Calculated properties

Calculations on Ga8AsP3Sb4 in C2 with DFT-r2SCAN yield a ΔEf of -0.33 eV/atom.

With BEEF-vdW, we obtain for trigonal Au-Cu-In-Bi compound AuCuIn2Bi4 in P3m1 a ΔEf of 0.07 eV/atom.

Calculations on orthorhombic P1 Se1 Si1 Te1 Y4 in Imma (C2/m-ordered, unlike-pair fraction 50%) with DFT-HSE06 (remark: doubtful: it includes the strain energy of another functional's geometry) yield a ΔEf of -1.66 eV/atom.

With DFT-PBEsol, we obtain for trigonal Cd2 Pb1 Se2 Te1 in P3m1 a ΔEf of -0.38 eV/atom.

With DFT-HSE06, we obtain for orthorhombic Cu2 Ge1 S2 Se2 Zn1 in Fmm2 (remark: doubtful: it includes the strain energy of another functional's geometry) a ΔEf of -0.52 eV/atom.

Calculations on tetragonal Rh-Co-Ag-Cu compound RhCo3Ag3Cu in P-4m2 with LAK (remark: doubtful: it includes the strain energy of another functional's geometry) yield a ΔEf of 0.41 eV/atom.

Calculations on orthorhombic Rh-Pd compound Rh3Pd in Imm2 with MACE-MPA-0 (machine-learned potential) yield a ΔEf of 0.11 eV/atom.

With DFT-r2SCAN, we obtain for rhombohedral potassium lanthanum niobium oxide (KLa2NbO6) in R3 a ΔEf of -3.25 eV/atom.

With DFT-PBEsol, we obtain for monoclinic potassium titanium niobium oxide (KTi2NbO6) in C2/m a ΔEf of -2.70 eV/atom.

Calculations on Sc2Ni9Ga in P4/mmm with DFT-PBEsol yield a ΔEf of -0.38 eV/atom.

With OFR2, we obtain for tetragonal Hf-Zn compound Hf5Zn3 in P4/mmm (remark: doubtful: it includes the strain energy of another functional's geometry) a ΔEf of -0.20 eV/atom.

Calculations on orthorhombic nickel platinum selenide (NiPt3Se4) in Fmmm with AM05 (remark: doubtful: it includes the strain energy of another functional's geometry) yield a ΔEf of -0.02 eV/atom.